DFT results

crystal, space group, system, functional, "refractive index at 589 nm, if that lies below the direct gap", "birefringence at 589 nm, if that lies below the direct gap"
CsAuSe, "Cmcm, No. 63", "gap: own, wavelength: 589, thickness: 500", "r2SCAN+rVV10 with independent particles and r2SCAN+rVV10's gap, at 589 nm", 2.48, 0.560
K2MgH4, I4/mmm, "gap: HSE06, wavelength: 589, thickness: 500", "r2SCAN+rVV10 with independent particles and HSE06's gap, at 589 nm", 1.74, 0.000
B₃AsSe₆, "Pa3̄, No. 205", "gap: HSE06, wavelength: 589, thickness: 500", "r2SCAN with independent particles and HSE06's gap, at 589 nm", 2.34, 0.000
BiOI, "C2/m, No. 12", "gap: HSE06, wavelength: 589, thickness: 500", "r2SCAN+D4 with independent particles and HSE06's gap, at 589 nm", 2.76, 0.873
Na2HfF6, P-31m, "gap: HSE06, wavelength: 589, thickness: 500", "r2SCAN with independent particles and HSE06's gap, at 589 nm", 1.43, 0.004
Li₂AlO₂F, "P3̄m1, No. 164", "gap: HSE06, wavelength: 589, thickness: 500", "r2SCAN with independent particles and HSE06's gap, at 589 nm", 1.59, 0.018
CsRbS, "Pnma, No. 62", "gap: HSE06, wavelength: 589, thickness: 500", "r2SCAN+rVV10 with independent particles and HSE06's gap, at 589 nm", 1.99, 0.028
CaSn(BO₃)₂, "R3̄, No. 148", "gap: HSE06, wavelength: 589, thickness: 500", "r2SCAN with independent particles and HSE06's gap, at 589 nm", 1.74, 0.078
K₂Lu₂HfO₆, "C2/m, No. 12", "gap: HSE06, wavelength: 589, thickness: 500", "r2SCAN+rVV10 with independent particles and HSE06's gap, at 589 nm", 1.83, 0.104
AgHfF₅, "I4̄, No. 82", "gap: HSE06, wavelength: 589, thickness: 500", "PBEsol with independent particles and HSE06's gap, at 589 nm", 1.49, 0.056
RbInSiO4, Pna21, "gap: HSE06, wavelength: 589, thickness: 500", "r2SCAN+rVV10 with independent particles and HSE06's gap, at 589 nm", 1.66, 0.020
AgInHfBr₆, "R3, No. 146", "gap: HSE06, wavelength: 589, thickness: 500", "r2SCAN with independent particles and HSE06's gap, at 589 nm", 2.30, 0.213
SnMoO3F2, P1, "gap: G0W0, wavelength: 589, thickness: 500", "r2SCAN with independent particles and G0W0's gap, at 589 nm", 2.04, 0.234
SnO, "Cmcm, No. 63", "gap: HSE06, wavelength: 589, thickness: 500", "r2SCAN+rVV10 with independent particles and HSE06's gap, at 589 nm", 2.36, 0.217
WSBr₄, "I4, No. 79", "gap: HSE06, wavelength: 589, thickness: 500", "r2SCAN+D4 with independent particles and HSE06's gap, at 589 nm", 2.66, 0.278
Sn₂(BO₃)Br, "P321, No. 150", "gap: HSE06, wavelength: 589, thickness: 500", "r2SCAN+rVV10 with independent particles and HSE06's gap, at 589 nm", 2.28, 0.116